Simulation summary

Formula, Symmetry, System, Theory, Result
CrI3, "R-3, No. 148", temperature: 600 K, r²SCAN+U+rVV10, median group speed of heat-carrying modes in the direction of best heat conduction 1.2 km s⁻¹; κ-weighted median phonon lifetime for transport along the most conductive direction 7.2 ps
Sr2ScAlS5, "Cmc21, No. 36", temperature: 600 K, r2SCAN, "median group velocity of heat-carrying phonons along the direction of lowest thermal conductivity 2.3 km s⁻¹; median τph (heat carriers, lowest-κ direction) 7.4 ps"
beta-TiBr3, "P63/mcm, No. 193", temperature: 300 K, r²SCAN+U+rVV10, median group speed of heat-carrying modes in the direction of best heat conduction 2.5 km s⁻¹; κ-weighted median phonon lifetime for transport along the most conductive direction 7.3 ps
La4N2Te3, "C2/m, No. 12", temperature: 600 K, r²SCAN+rVV10, median group speed of heat-carrying modes in the direction of best heat conduction 1.3 km s⁻¹; κ-weighted median phonon lifetime for transport along the most conductive direction 3.2 ps
HfTeO5, "C2/c, No. 15", temperature: 600 K, r2SCAN, median group speed of heat-carrying modes in the direction of best heat conduction 4.5 km s⁻¹; κ-weighted median phonon lifetime for transport along the most conductive direction 2.8 ps
ZnWO4, "P2/c, No. 13", temperature: 300 K, r2SCAN, "median group velocity of heat-carrying phonons along the direction of lowest thermal conductivity 1.7 km s⁻¹; median τph (heat carriers, lowest-κ direction) 5.5 ps"
BaPt2S4, P21/m, at 300 K, r2SCAN, median group speed of heat-carrying modes in the direction of best heat conduction 1.5 km s⁻¹; κ-weighted median phonon lifetime for transport along the most conductive direction 9.5 ps
TlMnAs3S6, P31c, at 300 K, r2SCAN, "median group velocity of heat-carrying phonons along the direction of lowest thermal conductivity 0.90 km s⁻¹; median τph (heat carriers, lowest-κ direction) 14 ps"